At the HSE06 level, the v_O-W_Hf associate in ordered Hf0.5Zr0.5O2 in #7 (polar orthorhombic phase, Hf and Zr in alternate (001) planes, charge -1, spin 1/2, on the O site with 1 Hf and 2 Zr at a mean 2.11 Å, about C1 symmetry, nucleus: W with 5 O at 2.02 to 2.28 Å and 1 Zr at 2.81 Å, part of the defect and with the most spin) (remark: transition-metal guests' couplings missed their lab check; this charge is never the stable one; the ground state is unsure; much of the isotropic part may be the PAW potential's error; the PAW potential made test molecules' isotropic parts too large; the orbital term is left out, and may be large; the isotropic part lacks core polarization; in a test radical the isotropic part was over 25% off the all-electron value) shows a ¹⁸³W hyperfine tensor principal value of smallest magnitude of -88.1 MHz, a ¹⁸³W hyperfine tensor principal value of intermediate magnitude of -118 MHz and a largest-magnitude principal value of the ¹⁸³W hyperfine tensor of -168 MHz.